a fit to the RPA's screening (on r2SCAN's bands) run on molybdenite (MoS2) in P6_3/mmc, #194 finished: screening wavenumber = 1.38 Å⁻¹
a fit to the RPA's screening (on r2SCAN's bands) run on F2NbO2Tl in Pc, #7 finished: screening wavenumber = 1.30 Å⁻¹
a fit to the RPA's screening (on r2SCAN's bands) run on MgTiAs2O6 in P3m1 finished: screening wavenumber = 1.31 Å⁻¹
a fit to the RPA's screening (on r2SCAN's bands) run on RbSb3Se5 in P2_1/c, #14 finished: screening wavenumber = 1.16 Å⁻¹
a fit to the RPA's screening (on r2SCAN's bands) run on BiInO3 in R3c finished: screening wavenumber = 1.36 Å⁻¹
a fit to the RPA's screening (on r2SCAN's bands) run on O21Se6Sr4V2 in Fdd2, #43 finished: screening wavenumber = 1.34 Å⁻¹
a fit to the RPA's screening (on r2SCAN's bands) run on Cs2O3Te in P-3, #147 finished: screening wavenumber = 1.25 Å⁻¹
a fit to the RPA's screening (on r2SCAN's bands) run on AlF3 in Im-3, #204 finished: screening wavenumber = 1.49 Å⁻¹
a fit to the RPA's screening (on r2SCAN's bands) run on inverse spinel Mg2SnO4 in Imma finished: screening wavenumber = 1.40 Å⁻¹
a fit to the RPA's screening (on r2SCAN's bands) run on Be2GeN4Si in Pmn2_1, #31 finished: screening wavenumber = 1.48 Å⁻¹
a fit to the RPA's screening (on r2SCAN's bands) run on Cs2SnTe4 in C2, #5 finished: screening wavenumber = 1.06 Å⁻¹
a fit to the RPA's screening (on r2SCAN's bands) run on AsGe4In4P3Si4 in Cm, #8 finished: screening wavenumber = 1.20 Å⁻¹
a fit to the RPA's screening (on r2SCAN's bands) run on Al10C10Ca4Mg in C2/m, #12 finished: screening wavenumber = 1.33 Å⁻¹
a fit to the RPA's screening (on r2SCAN's bands) run on Al3GeLiSb2 in Imm2, #44 finished: screening wavenumber = 1.13 Å⁻¹
a fit to the RPA's screening (on r2SCAN's bands) run on GeLuSe3 in P-31m, #162 finished: screening wavenumber = 1.23 Å⁻¹
a fit to the RPA's screening (on r2SCAN's bands) run on Cd2GeSeTe2 in R3m, #160 finished: screening wavenumber = 1.15 Å⁻¹
a fit to the RPA's screening (on r2SCAN's bands) run on Nb9O40Sc10Ta in P2, #3 finished: screening wavenumber = 1.41 Å⁻¹
a fit to the RPA's screening (on r2SCAN's bands) run on HfN4TiZn2 in Pc, #7 finished: screening wavenumber = 1.44 Å⁻¹
a fit to the RPA's screening (on r2SCAN's bands) run on AlNbO4 in I4_1md, #109 finished: screening wavenumber = 1.45 Å⁻¹
a fit to the RPA's screening (on r2SCAN's bands) run on AlVO4 in Cmm2 finished: screening wavenumber = 1.45 Å⁻¹
a fit to the RPA's screening (on r2SCAN's bands) run on Ga3MgN5Zr in R3m, #160 finished: screening wavenumber = 1.39 Å⁻¹
a fit to the RPA's screening (on r2SCAN's bands) run on K6MgBr6Cl2 in Fm-3m finished: screening wavenumber = 1.19 Å⁻¹
a fit to the RPA's screening (on r2SCAN's bands) run on Ba3S5Zr in P4/mmm, #123 finished: screening wavenumber = 1.21 Å⁻¹
a fit to the RPA's screening (on r2SCAN's bands) run on MgAl2O4 in Imma finished: screening wavenumber = 1.48 Å⁻¹
a fit to the RPA's screening (on r2SCAN's bands) run on ordered Sc0.5Al0.5N in Pna2_1, #33 finished: screening wavenumber = 1.38 Å⁻¹
a fit to the RPA's screening (on r2SCAN's bands) run on Al2LiPS2 in Cmc2_1, #36 finished: screening wavenumber = 1.21 Å⁻¹
a fit to the RPA's screening (on r2SCAN's bands) run on AgNbO6PbZr in R3, #146 finished: screening wavenumber = 1.41 Å⁻¹
a fit to the RPA's screening (on r2SCAN's bands) run on As2La4O4S5 in P1, #1 finished: screening wavenumber = 1.30 Å⁻¹
a fit to the RPA's screening (on r2SCAN's bands) run on Au8Hg3O16Zn in P-4, #81 finished: screening wavenumber = 1.42 Å⁻¹
a fit to the RPA's screening (on r2SCAN's bands) run on cubic pyrochlore Bi2O7Ti2 finished: screening wavenumber = 1.37 Å⁻¹
a fit to the RPA's screening (on r2SCAN's bands) run on Li3TaTe4 in P-43m finished: screening wavenumber = 1.09 Å⁻¹
a fit to the RPA's screening (on r2SCAN's bands) run on HfZr3O8 in P1 finished: screening wavenumber = 1.49 Å⁻¹